Formula, Symmetry, System, Theory, E_vac − E_CBM [eV]
CuLi5O4(100) surface, C2/m, 4.5-Å-thick slab, HSEsol, 3.95